Mo(CO)5* → Mo(CO)4* + CO* on Mo(321) by RPBE//rev-vdW-DF2 (remark: this method puts whole depositions too far uphill) => ΔE_rxn (species adsorbed separately) -1.04 eV
decomposition step of surface-bound cyclic C(CHCH3)CHCHCHCHCH to cyclic C(CHCH2)CHCHCHCHCH plus adsorbed H on Ru(10-11) by RPBE//rev-vdW-DF2 (remark: not checked against measurements) => ΔE_rxn (species adsorbed separately) -0.34 eV